* ZrZn3 [P63/mmc]: LDA (VWN) D(E) averaged from about 0.2 eV below to about 0.2 eV above EF 0.412 states/eV per atom
* monoclinic ordered Sn0.125Ge0.625Si0.25 [Cm]: DFT (PBE) D(E) averaged from about 0.2 eV below to about 0.2 eV above EF 0.018 states/eV per atom
* Sn2GePb [P3m1], -2% uniaxial strain along [0001]: rev-vdW-DF2 D(E) averaged from about 0.2 eV below to about 0.2 eV above EF 0.194 states/eV per atom, ⟨vF⟩ 3.741 10⁵ m/s, uniaxial normal stress (compression negative) -1.191 GPa
* hcp Ru [P63/mmc]: WC D(E) averaged from about 0.2 eV below to about 0.2 eV above EF 0.811 states/eV per atom
* monoclinic ordered PtGe0.25Si0.75 [Pm], uniaxial strain ∥ [010]: -1%: DFT (PBEsol) D(E) averaged from about 0.2 eV below to about 0.2 eV above EF 0.233 states/eV per atom, strain-induced change in total energy 0.568 meV/atom, uniaxial normal stress (compression negative) -1.285 GPa
* monoclinic CoPt2NiAl4 [Pm]: DFT (r2SCAN) D(E) averaged from about 0.2 eV below to about 0.2 eV above EF 0.285 states/eV per atom
* Pt [Fm-3m], at 5 GPa: DFT (PBE) D(E) averaged from about 0.2 eV below to about 0.2 eV above EF 1.833 states/eV per atom, ⟨vF⟩ 4.148 10⁵ m/s
* tetragonal BaPbGe2O6 [P4/mmm]: SCAN (remark: doubtful) D(E) averaged from about 0.2 eV below to about 0.2 eV above EF 0.015 states/eV per atom
* NiAs-type MoN [P63/mmc], +2.25% biaxial strain in the (11-20) plane, other dimensions held: PW91 D(E) averaged from about 0.2 eV below to about 0.2 eV above EF 0.527 states/eV per atom, ⟨vF⟩ 6.362 10⁵ m/s
* cubic FePtNi6 [Fm-3m], (111) biaxial strain, ε = +2%: revPBE D(E) averaged from about 0.2 eV below to about 0.2 eV above EF 1.185 states/eV per atom, spin polarization near the Fermi level -71.93 %, maximum site-projected spin moment 3.026 μB
* Mn2Fe5 [R-3m]: DFT (r2SCAN) (remark: doubtful) D(E) averaged from about 0.2 eV below to about 0.2 eV above EF 1.681 states/eV per atom
* orthorhombic Ti2NbHfSi4 [Pmm2], at the lattice parameters of Ti2NbVSi4: revPBE D(E) averaged from about 0.2 eV below to about 0.2 eV above EF 0.511 states/eV per atom
* Ni2GaAs [Pmn21], +2% uniaxial strain along [010], other dimensions held: DFT (PBE) D(E) averaged from about 0.2 eV below to about 0.2 eV above EF 0.397 states/eV per atom, strain-induced change in total energy 2.894 meV/atom, uniaxial normal stress (compression negative) 3.481 GPa
* RuTiSn [P63/mmc]: WC D(E) averaged from about 0.2 eV below to about 0.2 eV above EF 0.673 states/eV per atom
* orthorhombic TiSi [Cmmm], +1.6% strain along [001], no Poisson relaxation: DFT-LDA D(E) averaged from about 0.2 eV below to about 0.2 eV above EF 0.548 states/eV per atom, strain-induced change in total energy 2.972 meV/atom, uniaxial normal stress (compression negative) 4.233 GPa
* Mo3Ir [Pmm2]: AM05 D(E) averaged from about 0.2 eV below to about 0.2 eV above EF 1.032 states/eV per atom, ⟨vF⟩ 3.619 10⁵ m/s